GGA-PBEsol gives the band of the bend of SiH bonded to three Si (8 modes per cell) at the reacting site before the step Si-H* + RuCp2 → Si-Ru(C5H5)* + CpH on Si(100)-(2×1):H with one H bonded to each Si of every dimer (A_cell = 1.2 nm²) (remark: not checked against measurements) an IR intensity per cell with the field normal to the surface of 0.5 km/mol.